DFT results

r2SCAN+D3(BJ) predicts that a neutral Sn vacancy (next to 5 S and 1 Se) in Sn2Pt2S5Se3 in Pm (24-atom cell) has a calculated largest E_g near the Fermi energy of 0.400 eV and a calculated HOMO-LUMO gap of 0.045 eV.
DFT-r2SCAN predicts that tetragonal ruthenium nickel boride Ru₂NiB₂ in #127 has a length of lattice vector a of 5.362 Å and a lattice parameter c of 3.350 Å.
optB88-vdW predicts that trigonal Nb₄Ga₂BC in #162 (remark: doubtful: it includes the strain energy of another functional's geometry) has a formation energy from the elements of -0.55 eV/atom.
DFT-HSE06 gives neutral Hᵢ in monoclinic palladium niobium sulfide PdNb₂S₆ in #12 (27 atoms/cell) a N(E) within ~0.4 eV of E_F of 0.126 states/eV per atom.
DFT-HSE06 gives monoclinic pentacopper silicide in #8 a N(E) within ~0.4 eV of E_F of 0.223 states/eV per atom.
DFT-PBEsol predicts that CoPt3Ni2Cu2Al8 in I4mm has a formation energy from the elements of -0.64 eV/atom.
DFT-r2SCAN predicts that Mn3Co4Ga in I4/mmm has a length of lattice vector a of 4.004 Å, a lattice parameter c of 11.43 Å, a density of 8.527 g/cc, a mean nearest-neighbor separation of 2.442 Å and a Mn–neighbour distance averaged over the 8 closest atoms of 2.452 Å.
r2SCAN+SOC predicts that the (010) face of monoclinic intermetallic Y₂Cu₂Ga in #15 (8.1 Å thick) has a vacuum work function of 3.39 eV.
DFT-PBEsol predicts that a slab cut parallel to the (112̄0) plane of intermetallic RuAgCu₂ (thickness ~8 Å, Rh replacing the outermost Ag atoms) has a N(E) within ~0.2 eV of E_F of 0.890 states/eV per atom.
DFT-PBEsol predicts that the (100) face of tetragonal potassium sodium chromium oxide KNa₂CrO₄ in #121 (8.6 Å thick) has a vacuum work function of 3.32 eV.
DFT-PBEsol gives a (100) film of Rh4Ni5 (about 8 Å thick ({110} on the underlying cubic axes)) a length of lattice vector a of 3.598 Å, a unit cell dimension b of 7.725 Å, a mean nearest-neighbor separation of 2.455 Å and a vertical height h between the lowest and highest atoms of 6.327 Å.
r2SCAN+SOC gives Si_Zn in zinc metagermanate ilmenite (1 out of 8) a substitution energy E_sub of 2.71 eV.
DFT-r2SCAN predicts that Pb_Ga (site 2 of 3) in trigonal scandium indium gallium nitride ScIn₂Ga₃N₆ in #156 (16.7% Pb-doped) has a length of lattice vector a of 3.398 Å, a lattice parameter c of 16.67 Å, an average bond length at the dopant site (4 nearest neighbors) of 2.304 Å and a volumetric strain based on volume per atom of 4.694 %.
DFT-r2SCAN gives neutral Cᵢ in tetragonal intermetallic Cr₈Co in #139 (Co-rich limit, 27-atom supercell) (remark: doubtful) a formation enthalpy of 0.68 eV.
AM05 gives Bi substituting for V in V2AlC MAX phase in P63/mmc (1 in 16) a N(E) within ~0.4 eV of E_F of 0.601 states/eV per atom.
DFT-PBEsol predicts that monoclinic intermetallic Sc₂PtSn in #11 has a compression modulus of 104 GPa.